Calculated properties

formula & space group & theory & lattice thermal conductivity along a at 600 K by the Boltzmann equation in r2SCAN [W/(m K)] & lattice thermal conductivity along b at 600 K by the Boltzmann equation in r2SCAN [W/(m K)] & lattice thermal conductivity along c at 600 K by the Boltzmann equation in r2SCAN [W/(m K)] & free path beyond which half of the heat is carried at 600 K by the Boltzmann equation in r2SCAN [nm] & mean lattice thermal conductivity with one isotope of each element at 600 K by the Boltzmann equation in r2SCAN [W/(m K)] & share of the heat-carrying phonons' scattering that is by four-phonon collisions at 600 K by the Boltzmann equation in r2SCAN [%] \\
\hline
tetragonal LaVO4 & I41/amd & r2SCAN & 3.53 & 3.53 & 5.01 & 15.5 & 4.03 & 14.0 \\